| formula | symmetry | system | theory | remark | result |
|---|---|---|---|---|---|
| Ag3CuZn12 | P4/mmm | - | PET-OMat-S (machine-learned potential) | - | elastic stiffness coefficient c44 20.55 GPa; Poisson's ratio νH in the Hill approximation 0.425 |
| monoclinic PtSnHfS6 | Cm, #8 | - | GLLB-SC | doubtful | effective mass of electrons 1.20 mₑ |
| trigonal LaGeI | P-3m1, #164 | - | r²SCAN+D3(BJ) | - | electronic DOS in a window of about ±0.2 eV centered on the Fermi energy 0.314 states/eV per atom |
| orthorhombic In4PtIrSc2 | Amm2, #38 | neutral vacant indium site (VIn) (12-fold site), 24-atom supercell, referenced to the pure elements | rMS-RPBEl | doubtful: it includes the strain energy of another functional's geometry | ΔEf 1.9 eV |